Q: What does rev-vdW-DF2 give for tetragonal MgC$_{2}$ (P4$_{2}$/mnm, tetragonal)?
A: The computed smallest direct gap is 2.865 eV.

Q: What does r²SCAN give for orthorhombic InGa$_{2}$AlAs$_{4}$ (Amm2, orthorhombic) (-2% uniaxial strain along [100])?
A: The computed smallest direct gap is 0.761 eV.

Q: What does GW (G0W0@r2SCAN) give for Cd2ZnS3 (Cmc21)?
A: The computed smallest direct gap is 2.494 eV.

Task: estimate the r²SCAN result for MgTe (R3m) (at 0.5 GPa).
Answer: computed smallest direct gap 3.200 eV
In experiments on MgTe (zincblende, F-43m) at ambient pressure, the band gap is 3.4 eV (direct, low temperature).

Task: estimate the HSE result for cubic TaRuAs (F$\bar{4}$3m, cubic) (on the lattice of VRuAs).
Answer: computed smallest direct gap 2.614 eV

Task: estimate the DSH result for 15R-ZnS (R3m, rhombohedral) (-1.5% uniaxial strain along [1-100]).
Answer: computed smallest direct gap 4.008 eV
As measured, unstrained ZnS (zincblende, F-43m) has a band gap of 3.54 eV (300 K, direct).

Q: What does r2SCAN+D3(BJ)-ATM give for tetragonal Mg$_{2}$SnSiAs$_{4}$ (I$\bar{4}$, tetragonal) (on the lattice of Cd2SnSiAs4)?
A: The computed smallest direct gap is 1.500 eV.

Task: estimate the HSE result for monoclinic In$_{5}$P$_{2}$As$_{2}$Sb (Cm, monoclinic) (+0.8% uniaxial strain along [100]).
Answer: computed smallest direct gap 0.398 eV